Cu(111) (clean surface), reaction SiMe3(NHSiMe3) → C6H18NSi2* + H* (by C-H scission; SiMe3(NHSiMe3) = hexamethyldisilazane), slab cell with a surface area of 0.88 nm² / optB88-vdW//r²SCAN+rVV10 (remark: r2SCAN+rVV10 missed its lab check on barriers; crowded by its periodic images) / Ea from the adsorbed state: 1.48 eV / TS energy relative to separated reactants: 0.63 eV
a-SiO2 (4.1 OH/nm²), etch step (*O)3SiF + CH2F2(g) → (*O)2SiF2 + *OCH2F (CH2F2 breaking the Si-O back bond), central Si with r(Si–F) = 1.58 Å and r(Si–O) = 1.60, 1.61, 1.63 Å before reaction, scissile bond 1.63 Å, A_cell = 1.45 nm² / RPBE//r²SCAN+rVV10 (remark: r2SCAN+rVV10 missed its lab check on barriers; a lower path may exist; one patch of a glass that a learned potential made; one site of one small amorphous model; the reference surface relaxed to a lower form; the surface is metastable, as it has a lower form) / energy barrier from the adsorbed reactants to the transition state: 2.80 eV / barrier height relative to the separated reactants: 2.89 eV / Ea (reverse): 3.78 eV / effective barrier (largest energy rise from an earlier to a later state along the pathway): 2.89 eV
H-terminated 4H-SiC(0001) (one H per surface Si atom), etch step (*C)3SiH + CH3(g) → (*C)3Si• + CH4(g) (CH3• taking H), 0.98 nm² slab model / HSE06-D3(BJ)//r²SCAN+rVV10 with a CCSD(T) cluster correction (remark: this method missed its lab check on barriers; on the hexagonally stacked one of this polytype's two terraces; semilocal DFT tends to lower or remove radicals' barriers) / energy barrier from the adsorbed reactants to the transition state: 0.31 eV / barrier height relative to the separated reactants: 0.21 eV / reverse barrier from the adsorbed products: 0.94 eV / max(E_later − E_earlier) over all pairs of states on the reaction pathway, desorption included: 0.31 eV
Mo(110) (clean surface), reaction MoOF4 → MoF4* + O* at a full inhibitor layer of aniline (bound by aniline → C6H6N* + ½ H2; 2.6 per nm²), slab cell with a surface area of 1.54 nm² / optB88-vdW//r²SCAN+rVV10 (remark: not checked against measurements; an unconfirmed saddle; its electronic state is in doubt; the adsorbed precursor is ionized, so this holds only at about one per cell) / Ea from the adsorbed state: 1.24 eV
otherwise H-covered Si(001) with a (2×1) reconstruction, reaction H2O(g) → OH* + H* (dissociative adsorption; OH goes to the Si atom and H to the Ge atom) at the two atoms of one dimer (bare Si and bare Ge), lateral cell area of 2.36 nm² / RPBE//r²SCAN+rVV10 (remark: r2SCAN+rVV10 missed its lab check on barriers) / activation barrier from the adsorbed state: 0.43 eV / transition state energy with respect to the isolated reactants: 0.09 eV / energy barrier of the reverse step: 1.86 eV
NiCl2(10-14) facet, ligand transfer Cl* + Si(CH3)3(NMe2) → NMe2* + SiCl(CH3)3, which hands NMe2 to a top Ni atom (originally bonded to 5 Cl), A = 1.44 nm² per surface cell / RPBE//r²SCAN+rVV10 (remark: r2SCAN+rVV10 missed its lab check on barriers; its electronic state is in doubt) / intrinsic activation energy (relative to the adsorbed reactant): 1.66 eV / TS energy relative to separated reactants: 1.91 eV / reverse barrier from the adsorbed products: 0.72 eV
2×1-reconstructed clean Si(001), reaction SiH2I2(g) → SiH2I* + I* (dissociative adsorption; the two halves go to neighbouring atoms of two dimers in one row) at whichever two nearby dimer atoms give the lowest path (bare Si and bare Si), lateral cell area of 2.36 nm² / RPBE//r²SCAN+rVV10 (remark: r2SCAN+rVV10 missed its lab check on barriers; a lower path may exist; a state with two lone dangling bonds may have a lower, spin-polarized form) / activation barrier from the adsorbed state: 0.23 eV / transition state energy with respect to the isolated reactants: 0.27 eV / energy barrier of the reverse step: 1.92 eV / overall reaction barrier, maximum energy rise from any state to a subsequent state: 0.27 eV
amorphous Si3N4 film surface with NH2 and NH site densities of 4.3 and 4.3 nm⁻², respectively, reaction C2H3O2* + H* → CH4 + CO2* at a full inhibitor layer of acetic acid (bound by AcOH + NH2* → C2H3O2* + NH3; 4.3 per nm²), slab cell with a surface area of 1.16 nm² / HSE06-D3(BJ)//r²SCAN+rVV10 (remark: r2SCAN+rVV10 missed its lab check on layers' densities and losses; its edge-sharing tetrahedra may be unusually reactive; one patch of a glass that a learned potential made; the slab has a lower form) / Ea: 4.00 eV / ΔE_rxn (adsorbed products): 0.36 eV / reaction energy to the separated products: 0.49 eV / energy cost of desorbing the volatile by-product: 0.13 eV